Relaxed structures from a DFT study of these cases:
- C on O's site with added H near the interface of amorphous Al2O3 on amorphous InGaZnO4
- C on O's site near the interface of amorphous Al2O3 on amorphous InGaZnO4

They can include metastable forms and reference structures, such as a clean host or a free molecule. Learned potentials proposed many of the starting structures, and made any amorphous part.

A periodic cell (Al52CGa20HIn20O157Zn20, charge +2, net moment 1 μB), relaxed in r2SCAN:
271
Lattice="11 0 0 0 11 0 0 0 25.6374" pbc="T T T"
O 7.577 9.491 0.216
O 0.285 9.922 0.226
Ga 8.298 3.768 0.324
In 2.575 3.959 0.515
O 5.688 7.182 0.638
Zn 6.993 0.272 0.73
Zn 3.564 0.557 0.71
In 9.414 9.102 1.049
Ga 5.69 5.303 1.084
O 8.964 5.349 1.094
In 3.571 7.522 1.095
O 1.392 7.731 1.144
O 5.857 3.243 1.18
In 10.949 6.154 1.194
O 3.838 5.391 1.343
O 9.088 2.68 1.613
O 3.335 9.83 1.615
O 0.407 0.977 1.742
O 3.087 2.218 1.669
Zn 10.992 2.904 1.652
Zn 1.455 9.661 1.845
O 0.933 4.481 2.204
O 5.817 0.318 2.371
O 8.758 10.648 2.422
O 9.634 7.57 2.54
Ga 5.774 2.151 2.591
O 6.381 5.574 2.871
Zn 8.43 5.85 2.947
Ga 10.332 0.332 3.073
O 4.267 7.717 3.108
Ga 2.823 2.051 3.463
Zn 8.837 2.917 3.508
O 0.374 9.761 3.495
In 4.246 9.904 3.513
O 1.018 6.737 3.736
O 7.137 2.146 3.845
O 4.572 2.726 3.911
Zn 4.95 4.735 3.956
Ga 1.322 4.897 3.996
Ga 10.712 8.019 3.984
In 7.33 10.955 4.112
O 2.907 0.401 4.214
O 9.349 4.589 4.261
Zn 2.834 7.162 4.292
In 5.995 7.348 4.306
O 1.632 3.037 4.414
O 10.094 1.51 4.47
O 5.995 9.413 4.49
O 3.186 5.233 4.604
O 7.906 6.936 4.976
Zn 1.569 10.226 5.03
O 2.929 8.871 5.159
O 8.745 10.092 5.419
Ga 5.697 2.472 5.505
O 6.118 4.291 5.558
Zn 0.107 2.999 5.675
O 10.65 8.194 5.795
O 6.536 0.925 5.941
O 0.838 4.935 5.938
In 8.239 5.039 5.936
O 5.037 6.863 6.168
In 9.737 0.572 6.429
In 2.794 4.111 6.418
In 8.617 8.289 6.541
O 4.127 2.397 6.639
Zn 0.246 6.567 6.723
O 0.815 10.814 6.743
In 3.842 8.319 6.966
Zn 2.723 0.952 7.08
O 9.752 2.633 7.06
O 1.525 2.58 7.245
Zn 5.631 5.402 7.358
O 9.358 6.371 7.366
O 4.1 10.419 7.379
O 1.72 7.699 7.62
In 6.295 10.869 7.669
O 7.417 4.456 7.791
O 6.99 8.868 7.767
Ga 0.774 9.31 7.842
O 8.394 0.461 8.1
O 3.969 4.544 8.183
In 8.063 2.587 8.471
Ga 4.355 2.699 8.596
O 10.066 9.132 8.596
O 6.032 1.906 8.673
In 0.258 3.069 8.797
Zn 8.529 5.566 8.973
O 3.259 1.197 9.199
O 4.122 8.32 9.15
O 5.882 6.134 9.263
Ga 3.816 10.242 9.277
O 1.881 9.785 9.351
O 9.484 3.908 9.614
Zn 2.195 7.629 9.578
In 6.296 8.17 9.599
O 10.836 1.288 9.833
O 5.637 10.402 9.88
In 9.285 10.935 9.928
Zn 1.546 0.523 10.104
Ga 9.897 7.964 10.061
O 1.696 3.851 10.222
Ga 4.556 5.258 10.166
O 8.26 7.087 10.205
O 0.394 6.966 10.28
O 8.038 1.571 10.545
O 4.481 3.397 10.481
Zn 6.098 1.326 10.568
O 3.071 6.332 10.832
Ga 2.892 2.873 11.281
O 9.728 9.387 11.292
In 9.25 2.906 11.545
In 0.983 5.392 11.464
O 2.089 1.318 11.776
Ga 4.207 7.587 11.824
O 3.387 9.369 11.816
O 5.367 5.879 11.943
Zn 7.421 6.233 11.853
O 5.918 8.439 11.959
O 5.288 1.169 12.271
O 10.854 3.844 12.331
O 8.029 4.481 12.345
Zn 5.147 10.29 12.271
O 9.938 1.183 12.828
Ga 9.783 8.83 13.042
Ga 0.784 1.158 13.053
O 3.197 3.727 13.057
O 8.309 7.621 13.21
Zn 4.09 5.417 13.323
O 0.593 8.198 13.31
Ga 2.282 9.162 13.284
O 3.406 7.317 13.485
O 1.049 5.526 13.614
Ga 5.634 2.136 13.78
Ga 6.715 8.37 13.753
H 3.272 1.901 13.949
C 3.738 2.886 14.048
Al 8.027 4.114 14.032
O 1.423 10.693 13.954
O 7.457 2.441 14.081
Al 0.221 4.014 14.091
O 6.35 10.129 14.072
O 1.005 2.448 14.289
O 9.499 9.855 14.528
Al 0.77 6.945 14.561
In 9.101 0.974 14.735
O 9.577 3.984 14.869
O 7.384 5.486 14.976
O 3.13 9.242 15.037
O 5.773 7.574 15.25
O 4.163 5.677 15.312
Al 3.703 7.553 15.341
O 3.38 3.32 15.411
O 10.26 7.134 15.444
O 5.354 1.332 15.524
O 2.04 6.794 15.732
Al 1.953 10.398 15.694
Al 6.217 10.827 15.679
Al 5.828 5.744 15.884
Al 8.708 6.386 15.92
O 0.901 4.203 15.961
Al 2.514 5.043 15.988
Al 9.874 8.883 15.965
Al 1.156 2.376 16.076
O 7.853 0.208 16.265
O 2.224 1.014 16.291
O 10.394 1.868 16.321
O 8.262 8.114 16.338
O 0.463 9.603 16.387
Al 4.704 2.659 16.492
Al 9.629 3.47 16.709
O 5.758 4.076 16.692
O 5.562 9.667 16.809
Al 6.6 8.183 16.975
O 8.875 5.098 17.144
O 7.986 2.758 17.255
O 3.973 7.636 17.27
O 6.62 6.345 17.412
O 2.731 10.137 17.632
Al 7.241 4.323 17.651
Al 7.874 1.091 17.814
O 2.613 5.122 17.77
Al 4.199 9.277 17.859
O 4.213 2.007 18.004
O 1.463 2.552 18.016
Al 0.975 9.538 18.119
Al 2.592 1.026 18.17
Al 2.765 6.812 18.308
O 10.249 3.451 18.467
O 1.401 7.884 18.525
O 6.429 0.507 18.635
Al 1.214 4.282 18.613
O 10.229 9.058 18.641
O 6.833 8.481 18.732
O 0.887 0.202 18.829
O 9.326 0.78 18.77
Al 10.861 1.778 18.792
O 0.138 5.682 18.817
Al 9.475 4.995 19.25
Al 7.243 6.76 19.193
O 7.487 4.702 19.35
O 8.982 6.77 19.334
Al 10.729 7.381 19.276
Al 5.084 1.482 19.524
O 4.565 9.294 19.621
Al 9.479 10.262 19.7
Al 6.38 9.934 19.825
O 3.316 0.818 19.895
O 3.48 6.691 19.924
O 1.909 4.215 20.316
O 5.965 6.354 20.352
O 0.471 1.906 20.493
O 5.992 2.766 20.463
O 7.985 10.2 20.539
Al 1.005 0.169 20.754
Al 6.152 4.588 20.819
Al 4.862 7.721 20.759
O 2.055 9.704 20.819
O 5.55 0.314 20.89
O 9.818 4.657 20.961
O 0.138 7.414 20.993
Al 3.759 10.396 20.989
Al 2.972 5.45 21.064
O 10.454 10.382 21.11
O 6.225 8.749 21.438
Al 1.334 3.004 21.506
O 4.391 4.541 21.631
Al 6.605 1.627 21.85
Al 1.666 8.147 21.786
Al 0.086 5.757 21.861
O 3.634 8.268 21.994
O 1.868 6.267 22.165
Al 7.589 9.605 22.167
O 8.27 2.328 22.26
O 7.198 4.849 22.304
Al 8.872 4.184 22.408
O 1.042 0.437 22.549
O 2.721 2.44 22.5
O 0.504 4.002 22.663
O 3.875 10.911 22.782
Al 4.157 3.366 22.943
Al 10.617 10.237 22.902
O 6.971 0.088 23.016
O 9.069 9.071 22.998
O 5.619 2.392 23.14
O 9.786 5.935 23.091
Al 2.496 0.851 23.337
O 0.768 8.833 23.272
O 5.027 6.432 23.535
Al 4.152 7.903 23.637
Al 6.581 5.761 23.712
Al 9.282 7.456 23.781
Al 5.351 10.823 23.785
Al 8.729 1.738 23.891
O 10.019 0.541 24.186
O 9.333 3.548 24.197
O 7.579 7.168 24.195
O 5.37 9.11 24.247
Al 0.115 3.952 24.354
O 4.065 3.481 24.702
O 2.834 8.039 24.765
O 2.166 0.552 24.993
Al 5.726 2.646 25.038
Al 1.05 8.389 25.023
O 6.697 4.61 25.093
O 7.519 1.961 25.19
O 0.998 5.172 25.236
O 10.273 7.665 25.238
Al 6.567 8.227 25.215
O 5.209 0.817 25.257
O 0.597 2.59 25.355
Al 0.458 0.757 25.517

A periodic cell (Al52CGa20HIn20O157Zn20, charge +1), relaxed in r2SCAN:
271
Lattice="11 0 0 0 11 0 0 0 25.6374" pbc="T T T"
O 7.568 9.487 0.222
O 0.274 9.916 0.239
Ga 8.285 3.741 0.304
In 2.565 3.94 0.493
O 5.691 7.186 0.643
Zn 6.937 0.26 0.669
Zn 3.554 0.524 0.674
In 9.404 9.085 1.043
Ga 5.685 5.302 1.065
O 8.96 5.31 1.092
In 3.568 7.506 1.083
O 1.38 7.713 1.136
O 5.848 3.231 1.171
In 10.937 6.137 1.162
O 3.831 5.377 1.321
O 3.099 2.19 1.641
O 9.072 2.639 1.596
Zn 10.971 2.89 1.629
O 3.337 9.814 1.616
O 0.417 0.971 1.741
Zn 1.46 9.633 1.838
O 0.921 4.459 2.174
O 5.821 0.281 2.347
O 9.621 7.531 2.521
O 8.793 10.594 2.461
Ga 5.772 2.111 2.56
O 6.383 5.552 2.855
Zn 8.428 5.801 2.942
Ga 10.369 0.295 3.071
O 4.29 7.682 3.087
Ga 2.831 1.996 3.428
Zn 8.832 2.861 3.487
O 0.385 9.715 3.491
In 4.255 9.865 3.514
O 1.031 6.703 3.704
O 7.136 2.092 3.823
O 4.58 2.673 3.895
Zn 4.968 4.686 3.942
Ga 1.312 4.862 3.962
Ga 10.707 7.966 3.956
In 7.369 10.908 4.107
O 2.898 0.358 4.213
O 9.368 4.526 4.231
Zn 2.853 7.108 4.251
In 6.019 7.313 4.293
O 1.635 2.994 4.356
O 10.092 1.443 4.484
O 6.026 9.376 4.456
O 3.192 5.179 4.564
O 7.911 6.857 4.998
Zn 1.574 10.144 5.037
O 2.953 8.818 5.111
Ga 5.739 2.413 5.471
O 6.173 4.229 5.507
O 8.711 10.032 5.498
Zn 0.103 2.919 5.623
O 10.61 8.102 5.751
O 6.592 0.88 5.936
O 0.821 4.87 5.887
In 8.323 4.961 5.947
O 5.049 6.835 6.132
In 2.764 3.995 6.328
In 9.781 0.492 6.461
O 4.162 2.333 6.6
In 8.646 8.187 6.585
Zn 0.308 6.526 6.716
O 0.821 10.696 6.746
Zn 2.732 0.867 7.032
O 9.731 2.589 7.024
In 3.758 8.21 6.963
O 1.505 2.47 7.142
Zn 5.722 5.379 7.251
O 4.17 10.344 7.267
O 9.416 6.261 7.378
O 1.723 7.647 7.547
In 6.389 10.711 7.601
O 7.429 4.401 7.767
O 7.053 8.725 7.847
Ga 0.833 9.214 7.912
O 4.008 4.537 7.968
O 8.443 0.381 8.117
In 8.067 2.514 8.481
Ga 4.421 2.584 8.521
O 6.084 1.776 8.647
In 0.223 3.019 8.732
O 10.132 9.047 8.661
Zn 8.527 5.499 9.009
O 3.313 1.1 9.076
O 4.142 8.304 9.057
Ga 3.907 10.225 9.159
O 5.908 6.032 9.298
O 1.951 9.785 9.331
O 10.964 1.157 9.642
O 9.415 3.783 9.613
Ga 4.33 5.214 9.723
In 6.21 8.059 9.691
O 5.715 10.263 9.827
O 1.643 4.012 9.88
In 9.393 10.889 9.932
Zn 1.67 0.494 10.169
O 8.388 7.026 10.232
Ga 10.012 7.932 10.183
Zn 2.459 8.032 10.229
O 4.409 3.41 10.256
Zn 6.181 1.091 10.517
O 0.616 7.142 10.527
O 8.098 1.46 10.575
O 3.339 6.337 10.805
Ga 2.774 3.083 11.092
O 9.754 9.405 11.342
In 1.101 5.396 11.521
In 9.219 2.84 11.639
O 2.171 1.481 11.709
O 3.215 9.485 11.74
Zn 7.651 6.323 11.991
O 5.901 7.796 11.997
O 5.28 1.126 12.158
O 10.983 3.691 12.154
Ga 4.401 6.616 12.325
O 2.684 4.334 12.417
O 8.316 4.602 12.418
O 5.603 5.208 12.496
Zn 4.76 10.33 12.454
O 10.137 1.188 12.857
Ga 0.971 1.312 13.088
Ga 9.81 8.993 13.149
O 8.335 7.803 13.253
Ga 2.3 9.102 13.305
Ga 5.935 2.242 13.423
C 5.476 4.131 13.434
O 3.302 7.368 13.528
O 0.555 8.304 13.458
O 0.587 5.642 13.651
Ga 6.642 8.359 13.722
O 7.774 2.334 13.859
Al 0.092 4.008 13.895
O 6.124 10.109 13.94
O 1.552 10.79 13.913
Zn 3.59 3.966 13.994
Al 8.02 4.136 14.068
O 1.151 2.669 14.326
H 5.915 4.42 14.386
O 9.513 9.976 14.65
Al 0.619 7.003 14.681
In 9.276 1.091 14.814
O 9.603 3.89 14.862
O 7.486 5.572 15.042
O 3.121 9.257 15.079
O 5.322 1.566 15.194
O 5.746 7.61 15.237
Al 3.616 7.536 15.373
O 4.077 5.767 15.533
Al 6.118 10.982 15.513
Al 1.969 10.476 15.649
O 10.194 7.26 15.657
O 3.105 3.471 15.843
O 1.932 6.835 15.794
Al 5.804 5.783 15.867
Al 1.377 2.546 16.133
Al 8.622 6.534 16.104
Al 9.85 9.005 16.129
O 7.74 0.344 16.151
Al 2.448 5.154 16.238
O 2.289 1.054 16.29
O 10.571 1.911 16.405
Al 4.648 2.74 16.405
O 0.746 4.299 16.371
O 8.186 8.297 16.372
O 0.504 9.698 16.378
Al 9.886 3.613 16.7
O 5.801 4.096 16.671
O 5.516 9.828 16.724
Al 6.514 8.301 16.915
O 8.109 2.796 17.203
O 8.932 5.147 17.195
O 3.967 7.741 17.33
O 6.677 6.434 17.353
Al 7.309 4.3 17.596
Al 7.879 1.139 17.737
O 2.745 10.211 17.689
O 4.33 1.945 17.91
Al 4.226 9.388 17.858
O 2.591 5.27 17.977
O 1.554 2.571 18.103
Al 1.007 9.608 18.087
Al 2.65 1.073 18.158
Al 2.775 6.951 18.408
O 10.302 3.502 18.533
O 10.174 9.102 18.503
Al 1.132 4.343 18.586
O 1.383 7.984 18.597
O 6.488 0.544 18.65
O 9.327 0.799 18.701
Al 10.889 1.801 18.713
O 6.723 8.548 18.694
O 0.085 5.772 18.848
O 0.869 0.215 18.854
Al 7.191 6.826 19.133
Al 9.44 5.066 19.223
O 7.454 4.745 19.305
O 8.925 6.862 19.328
Al 10.69 7.452 19.268
Al 5.134 1.528 19.482
O 4.558 9.383 19.647
Al 9.479 10.301 19.637
Al 6.384 9.995 19.81
O 3.365 0.912 19.882
O 3.466 6.794 20.014
O 1.829 4.284 20.343
O 5.952 6.413 20.339
O 5.995 2.822 20.449
O 0.428 1.916 20.486
O 8.001 10.19 20.51
Al 0.964 0.199 20.742
Al 6.153 4.644 20.778
Al 4.854 7.788 20.783
O 5.584 0.376 20.893
O 9.765 4.731 20.943
O 2.07 9.779 20.851
O 0.113 7.482 20.995
Al 3.759 10.492 20.962
Al 2.936 5.485 21.066
O 10.439 10.359 21.077
Al 1.285 3.031 21.477
O 6.216 8.798 21.465
O 4.369 4.577 21.62
Al 6.604 1.683 21.821
Al 0.06 5.796 21.82
Al 1.67 8.187 21.778
O 3.62 8.305 22.031
Al 7.603 9.637 22.144
O 8.269 2.357 22.246
O 1.83 6.302 22.177
O 7.185 4.87 22.292
Al 8.872 4.213 22.395
O 2.677 2.471 22.494
O 0.993 0.462 22.551
O 0.426 3.996 22.644
O 3.871 10.968 22.764
Al 4.134 3.379 22.909
Al 10.602 10.239 22.878
O 7.001 0.121 23.02
O 9.061 9.084 22.999
O 5.607 2.415 23.124
O 9.78 5.948 23.093
Al 2.463 0.872 23.314
O 0.763 8.857 23.278
O 5.022 6.459 23.573
Al 4.142 7.928 23.649
Al 6.572 5.769 23.702
Al 5.354 10.847 23.743
Al 9.272 7.466 23.768
Al 8.697 1.723 23.866
O 9.992 0.534 24.192
O 9.308 3.547 24.208
O 7.574 7.171 24.198
Al 0.091 3.944 24.337
O 5.359 9.142 24.257
O 4.048 3.484 24.679
O 2.826 8.057 24.78
O 2.148 0.539 24.973
Al 5.707 2.661 25.015
Al 1.04 8.393 25.014
O 6.677 4.61 25.085
O 5.196 0.824 25.232
O 7.496 1.964 25.175
O 0.991 5.157 25.218
O 10.261 7.664 25.232
Al 6.553 8.231 25.203
O 0.586 2.582 25.343
Al 0.441 0.747 25.501

A periodic cell (Al52CGa20HIn20O157Zn20, net moment 1 μB), relaxed in r2SCAN:
271
Lattice="11 0 0 0 11 0 0 0 25.6374" pbc="T T T"
O 7.59 9.499 0.22
Ga 8.287 3.785 0.329
O 0.298 9.94 0.251
In 2.569 3.963 0.487
O 5.698 7.192 0.629
Zn 6.99 0.282 0.68
Zn 3.578 0.542 0.691
Ga 5.693 5.312 1.078
O 8.959 5.357 1.112
In 3.574 7.516 1.081
O 1.395 7.737 1.14
In 9.427 9.104 1.057
O 5.879 3.253 1.166
In 10.946 6.169 1.198
O 3.839 5.394 1.3
O 3.111 2.221 1.615
O 9.089 2.676 1.591
O 3.361 9.807 1.574
Zn 10.985 2.914 1.653
O 0.435 0.999 1.751
Zn 1.486 9.651 1.857
O 0.933 4.489 2.173
O 5.833 0.293 2.32
O 8.809 10.644 2.413
O 9.653 7.572 2.55
Ga 5.8 2.123 2.551
O 6.388 5.555 2.858
Zn 8.451 5.84 2.986
Ga 10.384 0.312 3.077
O 4.279 7.691 3.083
Ga 2.846 2.025 3.403
Zn 8.842 2.886 3.491
O 0.409 9.743 3.503
In 4.291 9.87 3.471
O 1.038 6.73 3.715
O 7.16 2.089 3.804
O 4.593 2.688 3.859
Zn 4.984 4.691 3.975
Ga 1.333 4.882 3.959
Ga 10.735 8.008 4
O 2.917 0.352 4.099
In 7.388 10.897 4.076
O 1.642 3.005 4.332
O 9.37 4.537 4.258
Zn 2.861 7.132 4.281
In 6.023 7.301 4.284
O 6.053 9.354 4.397
O 10.098 1.471 4.467
O 3.197 5.199 4.539
O 7.94 6.868 4.955
Zn 1.636 10.219 5.03
O 2.976 8.844 5.141
Ga 5.73 2.388 5.445
O 8.791 10.012 5.398
O 6.179 4.198 5.511
Zn 0.087 2.945 5.596
O 6.5 0.793 5.837
O 10.684 8.123 5.815
O 0.829 4.867 5.872
In 8.245 4.963 5.947
O 5.074 6.836 6.134
In 2.772 4.001 6.316
In 9.779 0.495 6.436
O 4.14 2.284 6.533
In 8.651 8.211 6.562
Zn 0.265 6.472 6.729
O 0.815 10.707 6.722
O 9.72 2.588 7.004
In 3.851 8.265 6.959
Zn 2.722 0.913 7.112
O 1.484 2.447 7.098
Zn 5.638 5.431 7.405
O 9.381 6.272 7.353
O 4.054 10.405 7.36
O 1.758 7.588 7.599
In 6.306 10.778 7.601
O 6.992 8.77 7.742
O 7.398 4.426 7.803
Ga 0.786 9.187 7.801
O 3.977 4.517 7.916
O 8.394 0.361 8.046
Ga 4.522 2.765 8.393
O 6.107 1.802 8.488
In 8.091 2.531 8.451
O 10.114 8.973 8.602
In 0.243 2.947 8.716
Zn 8.534 5.516 8.999
O 4.145 8.291 9.095
O 3.344 1.255 9.25
O 5.916 6.093 9.318
O 1.922 9.698 9.292
Ga 3.824 10.215 9.251
O 10.793 1.097 9.602
O 9.474 3.813 9.581
Zn 2.284 7.481 9.567
In 6.298 8.137 9.625
O 5.662 10.363 9.773
O 1.765 3.704 9.894
In 9.204 10.82 9.897
Ga 10.069 7.839 10.126
Zn 1.335 0.212 10.215
O 4.752 3.346 10.206
O 8.369 7.059 10.22
O 0.55 6.808 10.362
Zn 6.087 1.305 10.453
O 8.042 1.528 10.524
Ga 4.804 5.175 10.473
Ga 2.999 2.511 10.76
O 3.24 6.286 10.847
O 9.884 9.361 11.275
In 1.379 5.108 11.464
In 9.243 2.9 11.558
O 1.997 1.181 11.662
Zn 7.556 6.314 11.921
O 3.326 9.283 11.877
Ga 4.228 7.529 11.952
O 5.884 8.497 11.951
O 5.155 1.137 12.083
O 3.113 3.733 12.146
O 5.545 5.932 12.064
O 0.013 3.662 12.227
Zn 5.046 10.297 12.301
O 8.195 4.563 12.366
O 9.973 1.262 12.899
Ga 0.853 1.322 13.073
Ga 9.793 8.928 13.062
O 8.286 7.764 13.207
Ga 2.203 9.252 13.324
C 3.896 3.55 13.354
O 0.58 8.252 13.382
Ga 5.428 2.289 13.513
Zn 4.257 5.386 13.646
O 0.926 5.521 13.591
O 3.511 7.211 13.605
Ga 6.67 8.461 13.762
O 7.291 2.497 13.928
Al 0.161 3.995 14.002
Al 7.958 4.118 14.028
O 6.217 10.207 14.043
O 1.395 10.798 13.987
H 3.24 3.119 14.095
O 1.135 2.583 14.343
O 9.492 9.964 14.535
Al 0.705 6.923 14.563
In 9.14 1.142 14.809
O 9.536 3.813 14.786
O 7.385 5.525 14.994
O 3.046 9.251 15.056
O 5.168 1.533 15.341
O 5.804 7.657 15.283
O 10.184 7.178 15.427
Al 3.63 7.574 15.434
Al 6.081 0.039 15.588
O 4.139 5.803 15.669
Al 1.905 10.462 15.713
O 1.951 6.821 15.761
Al 9.873 8.942 15.927
Al 5.842 5.787 15.973
Al 8.626 6.49 15.998
Al 1.397 2.555 16.139
O 3.039 3.464 16.065
O 7.739 0.353 16.188
O 0.652 4.31 16.154
Al 2.434 5.115 16.21
O 2.224 1.026 16.361
O 10.537 1.907 16.427
O 8.265 8.254 16.367
O 0.439 9.638 16.422
Al 4.572 2.772 16.501
Al 9.879 3.608 16.674
O 5.801 4.096 16.739
O 5.515 9.833 16.776
Al 6.579 8.341 16.927
O 8.912 5.144 17.125
O 8.12 2.777 17.216
O 3.931 7.76 17.35
O 6.701 6.471 17.391
Al 7.331 4.265 17.622
O 2.704 10.177 17.71
Al 7.885 1.14 17.782
Al 4.209 9.396 17.887
O 4.286 1.937 18.005
O 2.49 5.293 17.965
O 1.507 2.609 18.129
Al 2.603 1.072 18.205
Al 0.949 9.592 18.151
Al 2.752 6.948 18.422
O 10.284 3.534 18.528
O 1.364 7.965 18.632
O 6.483 0.552 18.681
Al 10.869 1.823 18.711
Al 1.133 4.346 18.698
O 6.786 8.584 18.709
O 10.205 9.113 18.695
O 9.319 0.818 18.756
O 0.864 0.241 18.868
O 0.074 5.767 18.919
Al 7.213 6.856 19.144
O 7.492 4.714 19.322
Al 9.437 5.055 19.283
Al 10.682 7.455 19.343
O 8.93 6.841 19.382
Al 5.108 1.513 19.535
O 4.57 9.371 19.662
Al 9.477 10.339 19.718
Al 6.391 10.006 19.837
O 3.316 0.874 19.948
O 3.483 6.782 20.018
O 5.969 6.405 20.324
O 1.858 4.289 20.397
O 0.429 1.953 20.497
O 6.001 2.812 20.474
O 7.99 10.239 20.566
Al 0.979 0.235 20.761
Al 6.171 4.637 20.782
Al 4.875 7.778 20.789
O 5.571 0.365 20.923
O 2.029 9.763 20.862
O 9.786 4.709 20.994
Al 3.734 10.434 21.009
Al 2.962 5.499 21.102
O 0.101 7.471 21.067
O 10.435 10.44 21.145
Al 1.302 3.026 21.521
O 6.243 8.779 21.47
O 4.395 4.583 21.627
Al 6.618 1.669 21.844
Al 1.654 8.2 21.809
Al 0.081 5.787 21.875
O 3.641 8.36 22.018
O 1.863 6.328 22.206
Al 7.606 9.637 22.181
O 8.277 2.361 22.272
O 7.192 4.883 22.298
Al 8.865 4.215 22.428
O 2.711 2.486 22.512
O 1.025 0.506 22.568
O 0.478 4.025 22.683
O 3.873 10.962 22.795
Al 4.165 3.392 22.92
Al 10.62 10.28 22.919
O 6.997 0.121 23.04
O 9.076 9.101 23.024
O 5.626 2.419 23.136
O 9.789 5.95 23.131
Al 2.49 0.897 23.341
O 0.776 8.894 23.302
O 5.029 6.485 23.517
Al 4.152 7.954 23.643
Al 6.574 5.793 23.701
Al 9.284 7.481 23.787
Al 5.358 10.86 23.769
Al 8.723 1.751 23.895
O 10.014 0.562 24.216
O 9.32 3.565 24.219
O 7.578 7.192 24.192
O 5.372 9.152 24.265
Al 0.097 3.979 24.367
O 4.073 3.513 24.682
O 2.834 8.059 24.767
O 2.165 0.568 24.993
Al 5.723 2.672 25.024
Al 1.054 8.415 25.033
O 6.692 4.634 25.079
O 5.208 0.846 25.241
O 7.511 1.977 25.185
O 0.993 5.197 25.234
O 10.275 7.686 25.245
Al 6.569 8.248 25.214
O 0.602 2.612 25.356
Al 0.465 0.775 25.529
